First-principles data

VHf₃S₈, sheet by DFT (PBE) -> total magnetic moment per atom 0.08 Bohr magnetons per atom
GeSi₂O₆ [No. 21] by DFT (PBEsol) -> theoretical direct band gap 4.401 eV
C54-TiSi₂, +2.25% (001) biaxial strain by DFT (PBE) -> longest center-to-vertex distance in the Ti coordination polyhedron 2.839 angstrom, strain along the (001) plane normal -0.700 %
Nb₆FePb₂O₁₈ [No. 146] by r2SCAN meta-GGA -> largest on-site spin moment 3.580 μ_B
InSc₂BiN₄ [No. 123] by SevenNet-0 (machine-learned potential) -> B0 176 GPa
CuCo₃ [No. 164], -0.75% (11-20) biaxial strain by PET-OMat-S (machine-learned potential) -> E(ε) − E(0) 1.186 meV atom⁻¹, average of the two in-plane principal stresses (tension taken as positive) -2.284 GPa
NiCoSi₂ [No. 25], shear strain of +1.5% between the [001] and [010] directions by DFT (PBE) -> N(E) within ~0.2 eV of EF 0.371 states/eV per atom, average Fermi velocity 3.922 10⁵ m/s, spin polarization near the Fermi level -30.16 %, largest on-site spin moment 0.351 μ_B, E(ε) − E(0) 1.095 meV atom⁻¹, stress in shear 2.026 GPa
Ge2SiN4 [P21/m], -2.4% biaxial strain in the (010) plane by DFT (PBE) -> average of the two in-plane principal stresses (tension taken as positive) -10.94 GPa
Sn4GeSi3 [R3m] by DFT (PBE) -> N(E) within ~0.2 eV of EF 0.172 states/eV per atom
willemite-II Si3N4 [I-43d], at 15 GPa by GFN1-xTB (tight binding) -> theoretical energy gap 4.79 eV; vs measured: Si3N4 (amorphous) at ambient pressure: band gap = 5.0 eV (298 K)
rock-salt VN [Fm-3m] by TPSS -> N(E) within ~0.2 eV of EF 0.845 states/eV per atom, average Fermi velocity 4.346 10⁵ m/s
WMo6 [R-3], -2% biaxial strain in the (0001) plane by EAM (force field) -> E(ε) − E(0) 18.05 meV atom⁻¹, average of the two in-plane principal stresses (tension taken as positive) -9.276 GPa
PbAs₂S₄ [No. 62], at a pressure of 2 GPa by DFT (PBE) -> theoretical energy gap 0.66 eV
CuMnOS [Pm] by DFT (PBEsol) -> cell volume per atom 12.9 Å³/atom
Ba2TiSnO6 [P4/mmm], -1.5% biaxial strain in the (001) plane by rigid-ion Morse (force field) -> cell volume per atom 13.2 Å³/atom
SnSi₃O₈ [No. 143], at a pressure of 1.5 GPa by DFT (PBE) -> conduction-band effective mass 0.75 m0
TiZnCO [No. 160], +1.5% (10-10) biaxial strain by DFT (PBE) -> softest optical mode frequency at q = 0 (negative if unstable) 133.1 cm-1
Ga₂PAs [No. 115] by DFT (PBE) -> elastic constant C33 111.3 GPa, elastic constant C44 57.05 GPa, ν (Hill average) 0.228, HV (empirical estimate) 6.902 GPa, polycrystalline longitudinal sound velocity 5.319 km/s, speed of sound (shear waves, polycrystal) 3.159 km/s
TiPt₆Si₂ [No. 174], -1% (0001) biaxial strain by DFT (PBEsol) -> N(E) within ~0.2 eV of EF 0.221 states/eV per atom, E(ε) − E(0) 1.466 meV atom⁻¹, average of the two in-plane principal stresses (tension taken as positive) -1.639 GPa
Al₂GaSb₂As [No. 44], +0.5% (001) biaxial strain by DFT (PBE) -> theoretical direct band gap 0.459 eV
CoSc₃BC₃ [No. 8] by revTPSS -> N(E) within ~0.2 eV of EF 0.434 states/eV per atom
Ge₃Si₃N₈ [No. 6], (001) in-plane biaxial strain of -3%, no out-of-plane cell relaxation by DFT (PBE) -> E(ε) − E(0) 36.02 meV atom⁻¹, average of the two in-plane principal stresses (tension taken as positive) -16.50 GPa
AlGe₂TaO₆ [No. 225] by DFT-LDA -> E_f -2.26 eV per atom
MoGeSi [I4mm] by DFT (PBE) -> softest optical mode frequency at q = 0 (negative if unstable) 192.2 cm-1
ZrHfPb₂O₆ [No. 123], at a pressure of 16 GPa by HSE06@PBE -> theoretical energy gap 3.50 eV
InGaN2 [R3m], at 1 GPa by DFT (PBEsol) -> length of lattice vector a 3.343 angstrom, c-axis length 16.52 angstrom, D_calc 6.625 g/cc, ⟨dNN⟩ 1.988 angstrom, ⟨d⟩ from the N site to its 4 NNs 2.055 angstrom
Bi₆In₂Gd₅ [No. 10] by PBE+U -> largest on-site spin moment 7.000 μ_B
WSSe [No. 8], +3% [010] uniaxial strain by PET-OMAD-S+D3(BJ) (machine-learned potential) -> cell volume per atom 18.0 Å³/atom
Na₆AsPO₈ [No. 195] by r2SCAN meta-GGA -> conduction-band effective mass 0.48 m0
Si₂CO₆ [No. 21] by DFT-LDA -> conduction-band effective mass 1.72 m0
SnZn₄Se₅ [No. 166] by MACE-MPA-0 (machine-learned potential) -> softest optical mode frequency at q = 0 (negative if unstable) -26.72 cm-1
Cd₄S₃Te [No. 156] by PBEsol+D3 (remark: without LO-TO splitting) -> top zone-centre optical mode 314 cm-1